{"compound": "single Ru adatom on Cu(100) with Mn in a quarter of its top layer", "method": "transition-state theory on RPBE with PBEsol's prefactor", "remark": "not checked against measurements; functionals disagree on its spin; the added element's arrangement is assumed; the prefactor is assumed, and may be tenfold off", "kex per path, adatom ↔ surface atom (T = 25 °C) [s⁻¹]": 0.51, "kex per path, adatom ↔ surface atom (T = 100 °C) [s⁻¹]": 190, "kex per path, adatom ↔ surface atom (T = 250 °C) [s⁻¹]": 170000, "kex per path, adatom ↔ surface atom (T = 400 °C) [s⁻¹]": 7.3e+06}
{"compound": "single Ru adatom on Mo(110) with Cu in a quarter of its top layer", "method": "transition-state theory on PBEsol with r²SCAN+rVV10's prefactor", "remark": "not checked against measurements; the added element's arrangement is assumed; the prefactor is assumed, and may be tenfold off", "kex per path, adatom ↔ surface atom (T = 25 °C) [s⁻¹]": 0.00024, "kex per path, adatom ↔ surface atom (T = 100 °C) [s⁻¹]": 0.36, "kex per path, adatom ↔ surface atom (T = 250 °C) [s⁻¹]": 1600, "kex per path, adatom ↔ surface atom (T = 400 °C) [s⁻¹]": 160000}
{"compound": "single Ru adatom on Ta(110) with Au in a quarter of its top layer", "method": "transition-state theory on r²SCAN+rVV10", "remark": "not checked against measurements; the added element's arrangement is assumed; the prefactor is assumed, and may be tenfold off", "kex per path, adatom ↔ surface atom (T = 25 °C) [s⁻¹]": 0.018, "kex per path, adatom ↔ surface atom (T = 100 °C) [s⁻¹]": 12, "kex per path, adatom ↔ surface atom (T = 250 °C) [s⁻¹]": 21000, "kex per path, adatom ↔ surface atom (T = 400 °C) [s⁻¹]": 1.3e+06}
{"compound": "single Ru adatom on W(110) with Pt in a quarter of its top layer", "method": "transition-state theory on PBEsol with r²SCAN+rVV10's prefactor", "remark": "not checked against measurements; the added element's arrangement is assumed; the prefactor is assumed, and may be tenfold off", "kex per path, adatom ↔ surface atom (T = 25 °C) [s⁻¹]": 5.1e-06, "kex per path, adatom ↔ surface atom (T = 100 °C) [s⁻¹]": 0.017, "kex per path, adatom ↔ surface atom (T = 250 °C) [s⁻¹]": 180, "kex per path, adatom ↔ surface atom (T = 400 °C) [s⁻¹]": 30000}
{"compound": "a single Ru adatom on Ru(0001) with Si in a quarter of its top layer", "method": "transition-state theory on r²SCAN+rVV10 with PBEsol's prefactor", "remark": "not checked against measurements; the slab's magnetism may be an artefact; the added element's arrangement is assumed; the prefactor is assumed, and may be tenfold off", "kex per path, adatom ↔ surface atom (T = 25 °C) [s⁻¹]": 2.4e-06, "kex per path, adatom ↔ surface atom (T = 100 °C) [s⁻¹]": 0.011, "kex per path, adatom ↔ surface atom (T = 250 °C) [s⁻¹]": 160, "kex per path, adatom ↔ surface atom (T = 400 °C) [s⁻¹]": 33000}